Computed values

crystal; symmetry; system; method; remark; result
gas-phase reaction SiF3(OMe) → SiF2(OMe) + F; -; -; CCSD(T)//PBE0-D3(BJ); -; bond dissociation energy at 298 K (as an enthalpy) 688.0 kJ mol⁻¹
carbon; No. 227; point defect O_C, defect charge +1, spin moment 1 μB, 1×10²⁰ defects per cm³, phonon-electron scattering not included; r2SCAN + T-matrix and Boltzmann transport; "this method missed its lab check on dopants that give free carriers; leaves out scattering by the defect's spin or reorientation"; "mean phonon-defect scattering rate τ⁻¹ at a frequency of 4 THz 0.19 ns⁻¹; mean phonon-defect scattering rate τ⁻¹ at a frequency of 6 THz 1.1 ns⁻¹; mean phonon-defect scattering rate τ⁻¹ at a frequency of 8 THz 4.3 ns⁻¹; mean phonon-defect scattering rate τ⁻¹ at a frequency of 12 THz 47 ns⁻¹; mean phonon-defect scattering rate τ⁻¹ at a frequency of 16 THz 150 ns⁻¹; mean phonon-defect scattering rate τ⁻¹ at a frequency of 24 THz 110 ns⁻¹"
Re_Mo+V_Se defect complex in free-standing 2H-MoSe2 single layer; -; -; r2SCAN+rVV10; not checked against measurements; formation energy when neutral (from hcp Re, bcc Mo and solid Se) 4.00 eV
gas-phase dissociative electron attachment e⁻ + Ru(allyl)I(CO) → RuI(CO)⁻ + allyl; -; -; r2SCAN-D4//ωB97X-D3(BJ); not checked against measurements; thermochemical reaction threshold ΔE(0 K) 0.64 eV
hexagonal gallium mononitride; -; point defect N_i, charge 0, Cs symmetry, local vibrational mode: the 3rd highest of 4, in a phonon gap; r²SCAN; its lab check passed, but had no case like this; "harmonic vibrational wavenumber 448 cm^-1; ν̃_harm (¹⁴N → ¹⁵N at the defect's N) 442 cm^-1; harmonic vibrational wavenumber after ¹⁴N → ¹⁵N isotopic substitution of one N atom 1.35 Å from the defect's N 444 cm^-1"
Pt-Al compound PtAl; No. 198; free-standing (111) slab, 0.56 nm thick,, 8-atomic-layer slab, asymmetrically terminated, top ending in Pt and truncated 0.87 Å above the next Al layer, 300 K, J ∥ [10-1]; PBEsol + non-self-consistent spin-orbit coupling on rescaled r2SCAN geometries; not checked against measurements; "ballistic conductance per unit width 2.79 G₀/nm; Sharvin conductance per unit area 0.385 ×10¹⁵ S/m²; ballistic conductance per area normalized to the bulk value 1.93; σ/σ_bulk in the constant relaxation time approximation with τ = τ_bulk 1.31"
monoclinic HfO2; P21/c; interstitial O next to interstitial O, in its lowest form at each charge; HSE06; "the supercell may bias an open shell's anisotropy; not checked against measurements"; "ε(+2/+1) − E_VBM at ΔV/V = -1.5% (hydrostatic) 1.163 eV; ε(+2/+1) − E_VBM at ΔV/V = +1.5% (hydrostatic) 1.163 eV; ε(+2/+1) − E_VBM at -2% biaxial (001) strain 1.195 eV; ε(+2/+1) − E_VBM at +2% biaxial (001) strain 1.124 eV; Fermi level above EV at which the stable charge state changes between +2 and +1, at -1% strain under uniaxial stress along [100] 1.156 eV; Fermi level above EV at which the stable charge state changes between +2 and +1, at +1% strain under uniaxial stress along [100] 1.155 eV"
elemental silicon-I; -; In_Si–Al_Si pair, charge state 0; r²SCAN; "such values missed their lab check; one k-point can split like atoms by about 0.3 eV; the frozen core may make Si's shifts 10 to 20% too large"; "initial-state ΔEB(Si 2p), defective minus perfect crystal, for a single atom 3.0 Å from the defect centre (lower signed value of 2 site types there) -0.37 eV; mean Si 2p BE shift vs. defect-free bulk in the initial-state approximation (2 atoms 3.0 Å from the defect centre, higher-valued of 2 groups at this distance) -0.31 eV; ΔEB(Si 2p) relative to the perfect crystal (initial state, mean of 3 atoms 3.2 Å from the defect centre) -0.27 eV; ΔEB(Si 2p) relative to the perfect crystal (initial state, mean of 2 atoms 4.1 Å from the defect centre) -0.04 eV; ΔEB(Si 2p) relative to the perfect crystal (initial state, mean of 3 atoms 4.8 Å from the defect centre) 0.10 eV; ΔEB(Si 2p) relative to the perfect crystal (initial state, mean of 3 atoms 4.9 Å from the defect centre) 0.09 eV"
interstitial F in amorphous In-Ga oxide (In:Ga = 1:2); -; at a site where it rests at charge -1 as a fluoride ion, with F bonded to Ga at 2.00 Å, In at 2.17 Å, Fermi level at the conduction band minimum, against ½F2; HISS; "a learned potential made the glass; not checked against measurements; one site in one model"; E^f (q = -1) -3.53 eV
monoclinic ZrO2; P21/c; S on O's site, on the O site with 3 Zr neighbours at a mean 2.09 Å, net spin 0 μB at charge +2 and 1 μB at charge +1; HSE06; "it has rearranged away from the named sites; one charge is never the lowest (negative U)"; "generalised configuration coordinate offset ΔQ between the +2 and +1 charge states 3.76 amu^½ Å; largest atomic displacement between the +2 and +1 charge states 0.41 Å"
pristine (010) facet of Pnma NiSi (smallest lattice constant b); -; "C atom (bonded to H, N and 2 C; one of 2 alike) of intact adsorbed SiH3(NiPr2), adsorbate coverage of 0.89 per nm²"; r2SCAN ΔSCF on r2SCAN+rVV10 geometries; "not checked against measurements; the thin slab distorts; the surface is metastable, as it has a lower form"; "core-level C 1s binding-energy shift (relative to C bonded to H, N and 2 C in gaseous SiH3(NiPr2), after adding the adsorbate-free surface's work function) -0.47 eV; initial-state part of the C 1s shift (relative to C bonded to H, N and 2 C in gaseous SiH3(NiPr2), after adding the adsorbate-free surface's work function) 1.53 eV; final-state (screening) part of the C 1s shift (relative to C bonded to H, N and 2 C in gaseous SiH3(NiPr2), after adding the adsorbate-free surface's work function) -2.00 eV"
lead sulphide; No. 225; decohesion between adjacent (100) planes, cleavage across an interplanar gap of 2.99 Å, exposing Pb and S atoms on each side; r²SCAN; -; "decohesion stress at 0.15 Å opening without atomic relaxation 3.00 GPa; decohesion stress at 0.3 Å opening without atomic relaxation 4.31 GPa; decohesion stress at 0.45 Å opening without atomic relaxation 4.69 GPa; decohesion stress at 0.6 Å opening without atomic relaxation 4.54 GPa; decohesion stress at 0.8 Å opening without atomic relaxation 3.98 GPa; decohesion stress at 1.05 Å opening without atomic relaxation 3.13 GPa"
CCCCC* → CCC* + C2* on Si-terminated tetragonal WSi2(112); -; -; harmonic transition-state theory on optB88-vdW//rev-vdW-DF2; "the same calculation in rev-vdW-DF2 missed its lab check on barriers; the surface itself rearranges"; "200 °C forward rate constant, log10(k/s⁻¹) -6.4; 300 °C forward rate constant, log10(k/s⁻¹) -2.9; 400 °C forward rate constant, log10(k/s⁻¹) -0.4; log10 of the reverse rate constant in s⁻¹ at 300 °C, per site at unit coverages 2.9"
amorphous InGaZnO4; -; "O atom (bonded to 2 Ga and 2 Zn; 3.72 Å from the defect) at interstitial H (charge -1; as H on metal; nearest metals In at 1.9 Å, Ga at 2.0 Å, Zn at 2.6 Å, Ga at 3.1 Å and Zn at 3.4 Å)"; LAK on r2SCAN geometries; "such values missed their lab check; a learned potential made the glass; usually not the lowest form at this charge"; nuclear quadrupole coupling constant C_Q of ¹⁷O -2.60 MHz
interstitial H in amorphous In-Zn oxide (In:Zn = 1:2); -; mean over samples; r²SCAN; "a learned potential made the glass; not checked against measurements; the RPA puts such levels lower in energy; some of its traps are shallow in r2SCAN, and may ionise in a larger cell"; depth of the thermodynamic transition level ε(+1/-1) below the CBM, using the most stable site for each charge -0.98 eV
Mo((CH3)3CN)2(N(CH3)2)2 adsorbed on Si-terminated Mo3Si(110); -; -; rev-vdW-DF2; -; r_max(C–N), adsorbate-internal bonds 1.51 Å
gas-phase ion-pair formation e⁻ + (SiMe2O)3 → C6H17O3Si3⁺ (SMILES [CH2][Si]1(C)O[Si](C)(C)O[Si](C)(C)O1) (rearranged) + H⁻ + e⁻; -; parent molecule: hexamethylcyclotrisiloxane; B2GP-PLYP-D3(BJ)//ωB97X-D3(BJ); not checked against measurements; thermochemical reaction threshold ΔE(0 K) 9.83 eV
Pt(111)/a-SiO2/Pt(111); -; model's 6 Pt atoms bonded to eight Pt and one O in the electrode in a stack; PBEsol on r2SCAN geometries; "atoms' shifts narrowly missed their lab check; one small model of the interface; the stack has a lower, rebuilt form"; "mean initial-state Pt 4f binding energy shift relative to the electrode-interior average -0.17 eV; lower end of the range of initial-state Pt 4f XPS shifts relative to the mean line within the electrode -0.28 eV; maximum initial-state Pt 4f core-level shift relative to the mean line inside the electrode -0.09 eV"
gas-phase abstraction Ni(tmeda)Cl2 + H → Ni(CH3N(CH2)CH2CH2N(CH3)CH3)Cl2 + H2; -; tmeda: tetramethylethylenediamine; ωB97X-D3(BJ); -; "second-product H–H separation for the newly formed bond 0.76 Å; Mayer bond order of the new H-H bond in the second product 1.00"
reaction Ru(dmbd)(CO)3* → Ru(dmbd)(CO)2* + CO* on Ru(0001) precovered with 7.5 NH per nm²; -; 1.59 nm² cell, dmbd: 2,3-dimethylbutadiene; r2SCAN+rVV10//rev-vdW-DF2; the same calculation in rev-vdW-DF2 missed its lab check on clean surfaces' barriers; "forward barrier Ea,fwd, referenced to the adsorbed reactant 0.17 eV; TS energy vs. gas-phase reactant -3.47 eV; transition-state energy relative to that on the clean surface, both referenced to the gas phase 0.75 eV"
hafnium nickel silicide HfNi2Si2; No. 139; -; RPBE; not checked against measurements; "ballistic-limit conductance per cross-sectional area, current crossing the (001) plane 0.884 ×10¹⁵ S/m²; ballistic-limit conductance per cross-sectional area, current crossing the (100) plane 0.671 ×10¹⁵ S/m²; ballistic-limit conductance per cross-sectional area, current crossing the (110) plane 0.643 ×10¹⁵ S/m²; ballistic-limit conductance per cross-sectional area, current crossing the (101) plane 0.717 ×10¹⁵ S/m²; ballistic-limit conductance per cross-sectional area, current crossing the (111) plane 0.655 ×10¹⁵ S/m²; ballistic conductance per area, mean over all planes 0.747 ×10¹⁵ S/m²"
amorphous Si3N4 with 4.3 NH2 and 4.3 NH per nm²; -; "bis(ethylcyclopentadienyl)ruthenium adsorbed on a full inhibitor layer of trichloro(propyl)silane (bound by Si(nPr)Cl3 + H* → SiC3H7Cl2* + HCl; 2.6 per nm²), 1.16 nm² cell"; transition-state theory on optB88-vdW//r2SCAN+rVV10; "not checked against measurements; one patch of a glass that a learned potential made; the slab has a lower form; with estimated vibrations"; "Arrhenius Ea for molecular desorption at 250 °C 1.07 eV; base-10 logarithm of the rate constant for desorption of the intact molecule in s⁻¹ at 150 °C 5.5; base-10 logarithm of the rate constant for desorption of the intact molecule in s⁻¹ at 250 °C 7.9; base-10 logarithm of the rate constant for desorption of the intact molecule in s⁻¹ at 350 °C 9.6"
uncovered (110) face of molybdenum; -; "S atom (in C2H5S; bonded to C, and to 3 Mo of the surface) of the adsorbed product of the step EtSH → SEt* + H* (EtSH dissociates at a bond to H), adsorbate coverage of 0.89 per nm²"; RPBE ΔSCF on r2SCAN+rVV10 geometries; "not checked against measurements; the product may have lower forms"; core-level S 2p3/2 binding-energy shift (relative to S bonded to H and C in gaseous EtSH, after adding the adsorbate-free surface's work function) -1.92 eV
model native oxide of Mo: a-MoO3, 4.1 OH nm⁻²; -; "reaction O-H* + Hf(NMe2)4 → O-Hf(NMe2)3* + HNMe2 (Hf(NMe2)4 = tetrakis(dimethylamido)hafnium) at a full inhibitor layer of ethanol (bound by EtOH + OH* → C2H5O* + H2O; 3.4 per nm²), 1.46 nm² supercell"; optB88-vdW//r2SCAN+rVV10; "not checked against measurements; from a constrained structure, not a true saddle; may be too low, as electrons probably enter the slab's coarsely sampled conduction band; one patch of a glass that a learned potential made"; energy of the transition state with respect to the separated reactants -1.27 eV